Simulation summary

We ran rev-vdW-DF2 on Cu(hfac)2 adsorbed on Al/Cu-terminated θ-CuAl2(101) (hfac: hexafluoroacetylacetonate) (remark: a bond is so stretched that an adsorbate may be little more than its pieces; some starts fell apart, so it may be short-lived) and found that its ZPE change on adsorption is -0.08 eV, its q_ads (Bader) is -3.04 e, its work-function difference between the surface with and without the adsorbate, one adsorbate per 1.88 nm² is 0.26 eV and its top harmonic vibrational frequency of the adsorbed species is 3144 1/cm.
When CH₃Br adsorbed on the Si-terminated Mo₅Si₃(110) surface is calculated with rev-vdW-DF2, the ZPE change on adsorption is 0.01 eV, the q_ads (Bader) is 0.00 e, the work-function difference between the surface with and without the adsorbate, one adsorbate per 1.01 nm² is -0.89 eV and the top harmonic vibrational frequency of the adsorbed species is 3114 1/cm.
We ran rev-vdW-DF2 on BH₂F(ads) on Rh(100) (remark: some starts fell apart, so it may be short-lived) and found that its ZPE change on adsorption is 0.02 eV, its q_ads (Bader) is -0.02 e, its work-function difference between the surface with and without the adsorbate, one adsorbate per 1.16 nm² is -0.25 eV and its top harmonic vibrational frequency of the adsorbed species is 2616 1/cm.
We ran rev-vdW-DF2 on Co/Si-terminated CoSi₂(110) with adsorbed SiH₃CH₂CHCH₂ and found that its ZPE change on adsorption is 0.04 eV, its q_ads (Bader) is -1.16 e, its work-function difference between the surface with and without the adsorbate, one adsorbate per 1.21 nm² is -0.16 eV and its top harmonic vibrational frequency of the adsorbed species is 2956 1/cm.
When SiH2Br2 adsorbed on Si-terminated ZrSi2(021) (axes c < a < b) is calculated with rev-vdW-DF2, the ZPE change on adsorption is 0 eV, the q_ads (Bader) is -0.14 e, the work-function difference between the surface with and without the adsorbate, one adsorbate per 0.92 nm² is 0.11 eV and the top harmonic vibrational frequency of the adsorbed species is 2186 1/cm.
We ran rev-vdW-DF2 on Al(C2H5)2(acac) adsorbed on Al/Cu-terminated η2-CuAl(001) (axes b < c < a) (acac: acetylacetonate) and found that its ZPE change on adsorption is -0.01 eV, its q_ads (Bader) is -1.68 e, its work-function difference between the surface with and without the adsorbate, one adsorbate per 1.48 nm² is -0.21 eV and its top harmonic vibrational frequency of the adsorbed species is 3056 1/cm.
When Ti(CH3CH(CH3)O)4 adsorbed on Si/Ti-terminated C54-TiSi2(131) (axes a < b < c) is calculated with rev-vdW-DF2, the ZPE change on adsorption is 0.03 eV, the q_ads (Bader) is -0.38 e, the work-function difference between the surface with and without the adsorbate, one adsorbate per 1.84 nm² is -0.63 eV and the top harmonic vibrational frequency of the adsorbed species is 3042 1/cm.
When CH₃CH(CH₃)NCHCH₃ adsorbed on the Al-terminated Ni₂Al₃(101̄1) surface is calculated with rev-vdW-DF2, the ZPE change on adsorption is 0.03 eV, the q_ads (Bader) is -1.57 e, the work-function difference between the surface with and without the adsorbate, one adsorbate per 1.21 nm² is -0.30 eV and the top harmonic vibrational frequency of the adsorbed species is 3027 1/cm.
We ran rev-vdW-DF2 on Al/Ru-terminated RuAl(110) with adsorbed CH₃Cl and found that its ZPE change on adsorption is 0.02 eV, its q_ads (Bader) is 0.00 e, its work-function difference between the surface with and without the adsorbate, one adsorbate per 1.01 nm² is -0.69 eV and its top harmonic vibrational frequency of the adsorbed species is 3079 1/cm.
We ran rev-vdW-DF2 on SiI3OCH(CH2N(CH3)2)(CH3) adsorbed on Ni/Si-terminated NiSi(010) (axes b < a < c) (remark: the surface itself rearranges) and found that its ZPE change on adsorption is 0.04 eV, its q_ads (Bader) is -0.07 e, its work-function difference between the surface with and without the adsorbate, one adsorbate per 1.73 nm² is -0.86 eV and its top harmonic vibrational frequency of the adsorbed species is 3032 1/cm.
When Hf(N(CH3)2)3Cp adsorbed on Si-terminated HfSi(210) (axes b < c < a) is calculated with rev-vdW-DF2, the ZPE change on adsorption is 0.04 eV, the q_ads (Bader) is -0.11 e, the work-function difference between the surface with and without the adsorbate, one adsorbate per 2.14 nm² is -0.80 eV and the top harmonic vibrational frequency of the adsorbed species is 3150 1/cm.
We ran rev-vdW-DF2 on Si/Ti-terminated Ti₅Si₃(0001) with adsorbed SiH₃OCH(CH₃)₂ (remark: the program warned about an electronic state) and found that its ZPE change on adsorption is 0.01 eV, its q_ads (Bader) is -0.93 e, its work-function difference between the surface with and without the adsorbate, one adsorbate per 1.44 nm² is -0.34 eV and its top harmonic vibrational frequency of the adsorbed species is 3019 1/cm.